In2GaTe2Se (P3m1), Zn substituting for Ga, 1 in 4 / r2SCAN / mean density of states in a window of roughly ±0.4 eV centred on EF: 0.362 states/eV per atom
CuPt-ordered Al₀.₅Ga₀.₅As (R3m, no. 160), (11-20) surface, 4.0 Å slab / HSE06@PBE / calculated VBM–CBM gap: 2.4 eV